First-principles data

When OH adsorbed on Ru/Si-terminated CsCl-type RuSi(110) precovered with 12.3 Si per nm² (0.97 nm² cell) is calculated with rev-vdW-DF2 (remark: this method missed its lab check on clean surfaces), the E$_{form}$ using H$_2$O gas and H$_2$ gas as references is -0.92 eV and the adsorption energy penalty vs. the clean surface (positive = weaker binding) is -0.51 eV.
We ran r2SCAN ΔSCF on r2SCAN+rVV10 geometries on a B atom (in BCl2; bonded to 2 Cl, and to O of the surface) of reacted BCl3 (split into BCl2HO (with OH from the slab, with no bond to the surface) and Cl (on Ge)) on OH/H-terminated Ge(100)-(2×1) (one of each per dimer, all OH on the same side of the dimer row) (coverage = 0.78/nm2) (remark: not checked against measurements; other products may be lower; less sure, as electrons probably drifted into a level that the hole pulls down) and found that its E$_B$(B 1s) − E$_B$(B 1s of B bonded to 3 Cl in gas-phase BCl$_3$) is -2.52 eV and its final-state term of ΔBE(B 1s) vs. gas-phase BCl$_3$ (reference B bonded to 3 Cl) is -0.90 eV.
We ran r2SCAN+rVV10 on one Kr atom in amorphous-phase ZrSiO$_4$ (at one cell's bottleneck, in a ring of 1 Zr, 6 Si and 7 O atoms, centred 1.67 Å from the nearest atom of the undisturbed glass, closest contact Kr to O 2.67 Å, at the transition state) (remark: a learned potential made the glass) and found that its highest harmonic eigenfrequency of the guest with the glass immobilised is 230 1/cm and its 2nd largest harmonic wavenumber of the guest species with the host immobilized is 170 1/cm.
When the gas-phase ligand exchange InH(CH3)2 + AlH3 → InH2(CH3) + AlH2(CH3) is calculated with r2SCAN-D4//ωB97X-D3(BJ) (remark: not checked against measurements), the ΔH of reaction at 298 K is -27.4 kJ mol⁻¹.
We ran RPBE ΔSCF on r2SCAN+rVV10 geometries on a surface Pt atom (bonded to H and 9 Pt, and to Si of the adsorbate; 0.1 Å above the adsorbate-free surface's top heavy atom; one of 3 alike) beside reacted Si2H6 (split into 2 × SiH (on Pt) and 4 × H (on Pt)) on clean Pt(111) surface (coverage = 0.94/nm2) (remark: its lab check passed, but had no case like this; other products may be lower) and found that its Pt 4f7/2 binding energy (referenced to the Fermi level, calibrated to one measured line) is 71.62 eV and its Pt 4f7/2 CLS relative to the substrate component is 0.56 eV.
When the Si(OH)$_2$F-CH$_3$ + H2O reaction (aqueous, NH$_3$-assisted, Si-C cleavage, low-k OSG cluster model) (associative pathway, 3 additional explicit waters, etchant concentration 1 mol/L) is calculated with DLPNO-CCSD(T)/CBS//B3LYP-D4 plus ωB97M-V/SMD solvation (remark: this method missed its lab check), the activation free energy at 25 °C (largest rise from the reactants or any earlier minimum) is 161.1 kJ mol⁻¹ and the log10 of the pseudo-first-order Eyring rate constant per bond in s⁻¹ at 25 °C and 1 mol/L etchant is -15.4.
When tetragonal (P42/nmc) HfO2 with S on 6.25% of the anion sites (stress-free, Hf32O60S4 cell) is calculated with r2SCAN+rVV10 (remark: not checked against measurements; the tetragonal cell is distorted, and is tetragonal only on average), the pseudocubic lattice parameter, shortest axis is 5.138 angstrom, the intermediate-length cell edge in the pseudocubic setting is 5.145 angstrom and the longest pseudocubic lattice parameter is 5.284 angstrom.
When the transition state of the gas-phase ligand exchange RhCl3 + SiH(CH3)3 → RhHCl2 + SiCl(CH3)3 (triplet path) is calculated with ωB97X-D3(BJ), the distance between the Rh and Cl atoms of the bond being broken is 2.33 angstrom, the Mayer bond order of the scissile rhodium–chlorine bond is 0.78, the distance between the Si and H atoms of the bond being broken is 2.17 angstrom, the Mayer bond order of the scissile silicon–hydrogen bond is 0.09, the incipient Rh–H bond distance is 1.49 angstrom and the Mayer bond order (MBO) of the Rh–H bond being formed is 0.82.